Computed values

As measured, TaAl (phase not stated) has a band gap of 0 eV (metallic, no gap). According to HISS, TaAl (P63/mmc) has a calculated Eg of 0.00 eV. At the hybrid DFT (HSE06) level, a (110)-oriented surface of Y3PdCu2 (P4/mmm) (9.7 Å film) shows a WF of 3.17 eV.